{"formula": "polar o-Hf₀.₅Zr₀.₅O₂ with 6.25% of the cations replaced by Y and 1.56% of the O sites left vacant as compensation", "case": "(111) epitaxial film, biaxial strain of -1%, alloy modelled by one Hf₁₅Zr₁₅Y₂O₆₃ SQS, spatially uniform switching via a tetragonal structure", "xc": "LDA", "remark": "not checked against measurements", "energy of the reversed state relative to the start, with the dopants left in place [meV per formula unit]": 16.9, "spontaneous polarization (half the charge switched along c) [μC/cm²]": 52.8}
{"formula": "single Cu adatom on 1 ML pseudomorphic Pd/Mo(110)", "xc": "r2SCAN+rVV10", "remark": "this method missed its lab check on metal adatoms; the added element's arrangement is assumed", "adsorption energy from the free atom (negative if bound) [eV]": -3.157}
{"formula": "fluorinated bixbyite In₂O₃(111), F areal density 10.1 × 10¹⁴ cm⁻²", "case": "etch step *InF4 + *O + HF(g) + HF(g) → *InF4-F + *O-H + HF(g) (HF splitting its H-F bond over InF4 and O, with a second HF as the proton's relay), 1.78 nm^2 surface supercell", "xc": "rev-vdW-DF2//r2SCAN+rVV10", "remark": "not checked against measurements; a barrierless path may exist; a higher saddle may lie on the way; the saddle covers only a later part of the step; the saddle may be that of another motion; the surface has many forms, and lower ones may exist", "transition-state energy (relative to the separated reactants) [eV]": -1.11}
{"formula": "hcp Ru(101̄0) with an O coverage of 16.3 atoms/nm², randomly deposited and annealed", "case": "mean of 2 samples, cut with its top layer 0.78 Å above the next, 92 Å² surface cell", "xc": "PBEsol + Boltzmann transport", "remark": "the same calculation in r2SCAN missed its lab check", "diffuseness 1 - p of electron scattering (share of drift momentum lost, 0 if specular)": 0.774, "added resistivity times thickness per surface of a thick film (averaged over current directions) [μΩ cm nm]": 5.25, "added resistivity times thickness per surface of a thick film (current along [1-210]) [μΩ cm nm]": 7.10, "added resistivity times thickness per surface of a thick film (current along [0001]) [μΩ cm nm]": 3.40}
{"formula": "clean α-Al₂O₃(0001) surface", "case": "Si atom (in SiH3; bonded to 3 H, and to O of the surface) of reacted SiH3Cl (split into SiH3 (on O) and Cl (on Al)), adsorbed at an areal density of 0.73/nm²", "xc": "HSE06 ΔSCF on r2SCAN+rVV10 geometries", "remark": "its lab check passed, but had no case like this; other products may be lower", "core-level Si 2p3/2 binding energy (from the vacuum level of the adsorbate-free surface, calibrated to one measured line) [eV]": 106.46}
{"formula": "the reaction CH3OH* → CH2OH* + H* on W(110)", "xc": "RPBE//rev-vdW-DF2", "activation barrier from the adsorbed reactant [eV]": 0.91, "energy of the transition state relative to the gas-phase reactant [eV]": 0.58}
{"formula": "β-Ga2O3", "sg": "C2/m", "case": "P on O's site, charge -1, on the O site with 3 Ga at 1.84 to 1.94 Å, atom: O with 4 Ga at 1.89 to 2.13 Å, 2.8 Å from the defect", "xc": "PBEsol ΔSCF on r2SCAN geometries", "remark": "such values missed their lab check", "core-level O 1s binding-energy shift (relative to the same site in the perfect crystal) [eV]": -0.84, "core-level O 1s binding-energy shift (relative to the mean over O's sites in the perfect crystal) [eV]": -0.73}
{"formula": "otherwise H-covered Si(110)", "case": "band of the bend of GeH bonded to Ge and two Si (2 modes per cell) at the reacting site before the step Cl* + H* → HCl(g) (at two bonded surface atoms (Ge-Cl and Ge-H)), 1.3 nm² cell", "xc": "PBEsol", "harmonic wavenumber (intensity-weighted mean) [cm-1]": 542}
{"formula": "Y-Ta co-doped m-HfO₂ (P21/c), 6.25 cat% Y and 6.25 cat% Ta", "case": "coherent with the (001) plane of the polar phase at 0% biaxial strain, in its own most stable orientation, one SQS supercell (Hf₂₈Y₂Ta₂O₆₄)", "xc": "r2SCAN+rVV10", "effective coordination number of Y": 6.7, "mean bond length of Y [Å]": 2.244, "effective coordination number of Hf": 6.7, "mean bond length of Hf [Å]": 2.126, "effective coordination number of Ta": 6.6, "mean bond length of Ta [Å]": 2.043}
{"formula": "the reaction CH2CHCCH* + O* → CHCHCCH* + OH* on Rh(211)", "xc": "r2SCAN+rVV10//rev-vdW-DF2", "remark": "the same calculation in rev-vdW-DF2 missed its lab check; the slab's lower magnetic state isn't used", "activation barrier from the separately adsorbed reactants [eV]": 1.27}
{"formula": "V_O filled by two H in amorphous In-Ga-Zn-O, In:Ga:Zn = 3:1:2", "case": "average over sites", "xc": "r2SCAN", "remark": "a learned potential made the glass; not checked against measurements; in r2SCAN it would probably ionise first at some sites", "lowest single-hop barrier (charge 0, H moves among the metals) [eV]": 0.78}
{"formula": "amorphous Ga-Zn oxide (Ga:Zn = 5:1)", "case": "O atom (bonded to 3 Ga; 2.51 Å from the defect) at an O vacancy (charge 0; the missing O was bonded to 2 Ga and 1 Zn; nearest metals Ga at 1.6 Å, Ga at 1.8 Å, Zn at 2.5 Å, Ga at 3.0 Å and Ga at 3.3 Å)", "xc": "HSE06 on r2SCAN geometries", "remark": "such values missed their lab check; a learned potential made the glass", "quadrupole coupling C_Q of ¹⁷O [MHz]": 4.39}
{"formula": "zero-bias MIM junction of FE Hf₀.₅Zr₀.₅O₂(111) (Pca2_1) with Ru(0001) on both sides", "case": "6 cation planes thick, ordered alloy, hcp Ru strained to fit the film, abrupt single-domain model, polarization counted from cubic fluorite, with 1/2 O removed and 1/2 N added for each outermost cation at its top interface, polarized toward the top interface, planes counted from the interface that the polarization points away from", "xc": "r2SCAN+rVV10", "remark": "not checked against measurements", "density of states at the Fermi level in cation plane 1 [per eV per cation]": 0.084, "density of states at the Fermi level in cation plane 2 [per eV per cation]": 0.0049, "density of states at the Fermi level in cation plane 3 [per eV per cation]": 0.00026, "density of states at the Fermi level in cation plane 4 [per eV per cation]": 0.00027, "density of states at the Fermi level in cation plane 5 [per eV per cation]": 0.0060, "density of states at the Fermi level in cation plane 6 [per eV per cation]": 0.095}
{"formula": "Pd₂Be", "sg": "I4/mmm", "case": "(001) surface orientation, in-plane transport direction orthogonal to [100], no grain boundaries, purely diffuse surface scattering", "xc": "r2SCAN + a Boltzmann size-effect model", "remark": "not checked against measurements; its bulk resistivity comes from a calculation that missed its lab check", "thin-film resistivity at 295 K (5 nm thick) [μΩ cm]": 8.37, "thin-film resistivity at 295 K (10 nm thick) [μΩ cm]": 5.85, "thin-film resistivity at 295 K (20 nm thick) [μΩ cm]": 4.41}
{"formula": "gas-phase ligand exchange Rh(acac)3 + AlH3 → RhH(acac)2 + AlH2(acac)", "case": "acac: acetylacetonate", "xc": "r2SCAN-D4//ωB97X-D3(BJ)", "remark": "not checked against measurements", "activation enthalpy at 298 K (from separated reactants, singlet path) [kJ/mol]": 30.6}
{"formula": "GaCl₂⁻ formation from gaseous GaCl₂(AsH₃) by electron-induced dipolar dissociation with loss of AsH₃⁺", "xc": "ωB97M-V//ωB97X-D3(BJ)", "remark": "not checked against measurements", "thermochemical threshold energy at 0 K [eV]": 6.92}
{"formula": "ZrO2", "sg": "P42/nmc", "case": "interstitial Ni, with the pure elements as reservoirs", "xc": "HSE06", "remark": "a lower state may be missing; a hybrid suits this metal reservoir poorly; not checked against measurements", "formation energy with Fermi level at valence band top (charge 0) [eV]": 4.08}
{"formula": "non-polar orthorhombic (Pbcn) HfO2 with Sc on 6.25% of the cation sites and Nb on 6.25% of the cation sites", "case": "stress-free, one quasi-random Hf28Sc2Nb2O64 cell", "xc": "r2SCAN+rVV10", "remark": "not checked against measurements", "energy relative to the polar Pca21 phase [meV per formula unit]": 56.5}
{"formula": "dissociative splitting of O₂(ads) to 2 O(ads) over Si-terminated Mo₅Si₃ (110)", "xc": "rev-vdW-DF2", "remark": "not checked against measurements", "reaction energy (each species adsorbed separately) [eV]": -4.43}
{"formula": "rearranged NH₂/NH-functionalized a-Si₃N₄ surface", "case": "one impact of a neutral 15 eV Ar atom, incident along the normal, aimed at a point 0.1 Å from the highest Si atom, on a line that passes 0.60 Å from H 0.7 Å above the top and 0.66 Å from N at the top, slab at 0 K, at the moment of the greatest force on the projectile", "xc": "r2SCAN molecular dynamics", "remark": "the total energy wasn't well conserved; one trajectory, not a mean; a learned potential made the glass", "kinetic energy of the projectile [eV]": 7.22}
{"formula": "amorphous mixed oxide of indium, gallium and zinc in the atomic proportions 1:3:6", "case": "O atom (neighbours Zn at 1.88 Å (which has 3 O), Zn at 1.97 Å (4 O), Zn at 1.99 Å (4 O), In at 2.25 Å (6 O); 3.62 Å from the defect) at an O vacancy holding one H (charge -1; as H on metal; the missing O was bonded to 1 In and 2 Zn; nearest metals Zn at 1.8 Å, In at 2.1 Å, Zn at 2.8 Å, Zn at 2.8 Å and Zn at 3.0 Å)", "xc": "LAK on r2SCAN geometries", "remark": "such values missed their lab check; a learned potential made the glass; it may ionize in a larger cell; metals trap two of the electrons, and in HSE06 such forms are almost never as stable as charge +1", "quadrupole coupling C_Q of ¹⁷O [MHz]": -1.51, "field-gradient asymmetry η": 0.86}
{"formula": "amorphous mixed oxide of indium, gallium and zinc in the atomic proportions 1:3:2", "case": "O atom (bonded to 2 Ga and 1 Zn at 1.82 to 2.11 Å), defect-free, melt-quenched sample 2", "xc": "LAK on r2SCAN geometries", "remark": "such values missed their lab check; a learned potential made the glass", "quadrupole coupling C_Q of ¹⁷O [MHz]": 5.52}
{"formula": "gas-phase dissociative ionization e⁻ + Si(O)HMe → Si(O)Me + H⁺ + 2 e⁻", "xc": "r2SCAN-D4//ωB97X-D3(BJ)", "remark": "not checked against measurements", "thermochemical threshold energy at 0 K [eV]": 17.00}
{"formula": "a-InGaZnO₄ (6.9 OH/nm²)", "case": "C atom (in C4H10Al; bonded to 2 H, C and Al; C-C 1.53 Å, C-Al 1.97 Å) of reacted AlEt3 (split into C4H10Al (on O) and C2H5 (on Ga)), adsorbed at an areal density of 0.86/nm²", "xc": "r2SCAN ΔSCF on r2SCAN+rVV10 geometries", "remark": "not checked against measurements; one small patch, and a learned potential made the glass; the surface is metastable, as it has a lower form; other products may be lower", "core-level C 1s binding-energy shift (relative to C bonded to 2 H, C and Al in gaseous AlEt3) [eV]": -1.03, "initial-state part of the C 1s shift (relative to C bonded to 2 H, C and Al in gaseous AlEt3) [eV]": -0.13, "final-state (screening) part of the C 1s shift (relative to C bonded to 2 H, C and Al in gaseous AlEt3) [eV]": -0.90}
{"formula": "clean InP(110)", "case": "reaction Sb (adatom) + P (top layer) → Sb (top layer) + P (adatom) (incorporation of an adatom), 1.47 nm² cell", "xc": "r2SCAN+rVV10", "remark": "its k-points omit Γ, so the gap may be too wide", "highest occupied level of the slab (with Sb as an adatom, relative to vacuum) [eV]": -5.31, "lowest unoccupied level of the slab (with Sb as an adatom, relative to vacuum) [eV]": -4.41}
{"formula": "reaction IrF₆(g) + 3/2 SiH₄(g) → Ir(s) + 3/2 SiF₄(g) + 3 H₂(g)", "xc": "r2SCAN+rVV10//rev-vdW-DF2", "remark": "this method missed its lab check, putting depositions too far uphill", "electronic reaction energy [eV]": -14.21, "reaction free energy with each gas at 1 bar (200 °C) [eV]": -15.28, "reaction free energy with each gas at 1 bar (300 °C) [eV]": -15.48, "reaction free energy with each gas at 1 bar (400 °C) [eV]": -15.70}
{"formula": "wurtzite GaN with 8.33% Zn on the cation sublattice and 8.33% O on the anion sublattice", "case": "fully relaxed Ga₄₄Zn₄N₄₄O₄ supercell, one special quasi-random structure", "xc": "HSE06", "remark": "not checked against measurements", "lattice constant a [Å]": 3.192, "lattice constant c [Å]": 5.185}
{"formula": "(0001) surface of AlN with three fluorine atoms for every four outermost aluminum atoms", "case": "surface F atom (bonded to Al, and to Si of the adsorbate; level with the adsorbate-free surface's top heavy atom) beside reacted SiCl4 (split into Cl3Si (on F) and Cl (on Al)), adsorbed at an areal density of 1.00/nm²", "xc": "r2SCAN on r2SCAN+rVV10 geometries", "remark": "the slab has an unscreened polarization field; other products may be lower", "Bader charge of F (ground state) [e]": -0.89, "Bader charge of F (with the core hole, counting its charge) [e]": -0.10}
{"formula": "fluorinated monoclinic HfO2(-111), with 18.3 F per nm²", "case": "reaction Hf* + 4 F* + 2 C2H6(g) → Hf vacancy + HfF2(C2H5)2(g) + 2 HF(g) at a top Hf atom (originally bonded to already come out onto the surface, 6.3 Å from its site, and has 6 F), in a rebuilt form of the surface, 1.31 nm² cell", "xc": "RPBE//r2SCAN+rVV10", "remark": "r2SCAN+rVV10 missed its lab check on which materials etch; the surface has many rebuilt forms, and lower ones may exist; the surface is metastable, as it has a lower form", "overall reaction energy per atom removed [eV]": 5.87}
{"formula": "amorphous SiO2 of ordinary density, built by bond switching", "case": "one triplet O2 molecule", "xc": "r2SCAN on r2SCAN+rVV10 geometries", "remark": "the same calculation in r2SCAN+rVV10 missed its lab check on average over such films; the glass is a bond-switching model; the search can miss sites where the gas takes an electron or reacts", "barrier to permeation (highest point of the easiest path through the glass, relative to the free gas, median over 5 cells) [eV]": 0.66}
{"formula": "amorphous Si₃₆N₂₂C₂₈H₅₄ (SiCN:H, [H] = 39 at.%)", "case": "one HF molecule, guest in the most stable position of one cell, its centre 1.89 Å from the nearest atom of the empty glass, nearest guest–host pair H–N at 1.34 Å", "xc": "PBE0-D3(BJ) on r2SCAN+rVV10 geometries", "remark": "not checked against measurements; the glass is a bond-switching model; for the intact gas, which may also react with the glass", "solution energy (from the free gas, negative if bound) [eV]": -0.63}
{"formula": "the Rh vacancy on Si-terminated B20 RhSi(110)", "case": "ideal cut, lowest-energy termination", "xc": "r2SCAN", "remark": "not checked against measurements", "effective formation energy (against the bulk, stoichiometric crystal at 300 °C) [eV]": 0.71}